[rev-vdW-DF2] solid Ta(hmds)(CH2tBu)2(C3H9NSi) (CH2tBu has SMILES CC(C)(C)[CH2-], C3H9NSi has SMILES C[Si](C)(C)[N-2]), molecular crystal, space group P-1, 4 formula units per primitive cell: d_avg(Ta–N) = 1.900 Å, d_avg(Ta–C) = 2.172 Å, nearest C–H distance between neighboring molecules = 2.76 Å, closest approach of hydrogen atoms in different molecules = 2.20 Å, closest approach of carbon atoms in different molecules = 3.69 Å